DFT results

Q: What does r²SCAN+rVV10 give for atomic Cl adsorbed on α-cristobalite SiO2(101) with 4.9 Si-CH3 per nm² (adsorbate loading of 0.61 per nm²) (remark: not checked against measurements; at best metastable, as a reacted form is lower in r2SCAN+rVV10)?
A: The electronic adsorption energy ΔE_ads, exothermic negative is -0.33 eV and the E_ads (vs. ½ Cl2) is 0.98 eV.